{"formula": "InAl3N2P2", "sg": "P3m1", "case": "Si substituting for Al (site 2 of 3), 1 in 12", "xc": "DFT (PBEsol)", "electronic DOS in a window of about ±0.4 eV centered on the Fermi energy [states/eV per atom]": 0.176}
{"formula": "trigonal BaMgZn₂Ga₂", "sg": "P3̄m1", "case": "neutral point defect V_Ba, supercell of 24 atoms", "xc": "HSE06 hybrid DFT", "electronic DOS in a window of about ±0.4 eV centered on the Fermi energy [states/eV per atom]": 0.359}
{"formula": "ZrNb2N3", "sg": "P-6m2", "case": "neutral Nb-on-Zr antisite, 48-atom cell", "xc": "optB88-vdW", "electronic DOS in a window of about ±0.4 eV centered on the Fermi energy [states/eV per atom]": 0.304}
{"formula": "tetragonal ditantalum silicide", "sg": "I4/mcm", "case": "point defect Mg_Si, 1-in-8 replacement", "xc": "r2SCAN+SOC", "electronic DOS in a window of about ±0.4 eV centered on the Fermi energy [states/eV per atom]": 0.525}
{"formula": "rhombohedral Ba₃Mg₂In₇", "sg": "R3̄m", "xc": "r2SCAN+SOC", "electronic DOS in a window of about ±0.4 eV centered on the Fermi energy [states/eV per atom]": 0.432}
{"formula": "tetragonal Mg₅Ag₄Cu", "sg": "P4/mmm", "xc": "r2SCAN+rVV10", "remark": "doubtful", "electronic DOS in a window of about ±0.4 eV centered on the Fermi energy [states/eV per atom]": 0.255}
{"formula": "rhombohedral Ga₂Al₂N₃P", "sg": "R3m", "case": "point defect Sc_Al (3-fold site), 1-in-8 replacement", "xc": "r2SCAN meta-GGA", "electronic DOS in a window of about ±0.4 eV centered on the Fermi energy [states/eV per atom]": 0.079}
{"formula": "Sr2ZnIn2", "sg": "C2/m", "case": "neutral Sr vacancy (8-fold site), 30-atom cell", "xc": "r2SCAN meta-GGA", "electronic DOS in a window of about ±0.4 eV centered on the Fermi energy [states/eV per atom]": 0.619}
{"formula": "rock-salt HfN", "sg": "Fm-3m", "case": "Cd substituting for Hf, 6.25% Cd", "xc": "LAK", "electronic DOS in a window of about ±0.4 eV centered on the Fermi energy [states/eV per atom]": 0.273}
{"formula": "cubic AuNiBi", "sg": "F4̄3m", "case": "point defect Zn_Ni, 1-in-8 replacement", "xc": "BLYP", "remark": "doubtful", "electronic DOS in a window of about ±0.4 eV centered on the Fermi energy [states/eV per atom]": 0.505}
{"formula": "tetragonal Pt₂CuAl", "sg": "P4/mmm", "case": "point defect Li_Al, 25% Li-doped", "xc": "DFT-LDA", "electronic DOS in a window of about ±0.4 eV centered on the Fermi energy [states/eV per atom]": 0.394}
{"formula": "tetragonal ZrRhAl₅", "sg": "P4/mmm", "case": "neutral point defect Rh_Zr, supercell of 28 atoms", "xc": "HSE03", "electronic DOS in a window of about ±0.4 eV centered on the Fermi energy [states/eV per atom]": 0.254}